First-principles data

Crystal	System	Method	Remark	Te 3d core-level binding energy shift relative to substitutional Te on the Si site in charge state +2 [eV]	Initial-state contribution to the Te 3d core-level shift relative to substitutional Te on the Si site in charge state +2 [eV]	Te 3d XPS shift due to final-state effects (referenced to tellurium substituting for silicon in the +2 charge state) [eV]
Si	Te-C pair (Te_Si–C_i), charge +2, atom: Te with 4 Si at 2.58 to 3.19 Å, part of the defect	r2SCAN ΔSCF	such values missed their lab check, which had only other elements; one k-point can split like atoms by about 0.3 eV	-0.70	-0.79	0.09